Computed values

| crystal | symmetry | functional | ρ [g/cm³] | energy above the convex hull of competing phases [meV atom⁻¹] | atomisation energy per atom [eV atom⁻¹] |
|---|---|---|---|---|---|
| Cs3Ca2F7 | I4/mmm, No. 139 | r2SCAN+rVV10 | 4.28 | 0 | 4.73 |